First-principles data

⅔ H + ⅓ Cl on Si(111) at +1.5% strain / LDA / grafting energy: -0.241 eV per site / ionisation potential: 5.21 eV / electron affinity: 4.83 eV
NC on the Si face of 3C-SiC(111) at +1% strain / GGA-PBEsol / grafting energy: -0.246 eV per site
zinc-blende SiC(111) (Si face, θ_Br = ⅔ ML, θ_Cl = ⅓ ML) under an applied strain of −2.5% / GGA-PBEsol / grafting energy: 0.166 eV per site
⅓ F + ⅓ H + ⅓ N on diamond (111) at −1% strain / LDA / grafting energy: 0.523 eV per site / ionisation potential: 6.16 eV / electron affinity: 2.01 eV
(⅓ ML Br + ⅓ ML F + ⅓ ML N)/Ge(111) at strain ε = −2% / LDA / grafting energy: 0.623 eV per site / ionisation potential: 5.76 eV / electron affinity: 5.76 eV